DFT results

When the point defect Ag_In in bixbyite In2O3 (charge +1, spin 1/2, on the In site with 6 O at a mean 2.18 Å, about Ci symmetry, nucleus: In with 6 O at 2.12 to 2.26 Å, 3.37 Å from the atom with the most spin, mean of 2 alike) is calculated with hybrid DFT (HSE06) (remark: the isotropic part lacks core polarization), the A_iso(¹¹⁵In) is -52.0 MHz and the ¹¹⁵In anisotropic HF coupling A_aniso (A∥ = A_iso + 2A_aniso) is 0.73 MHz.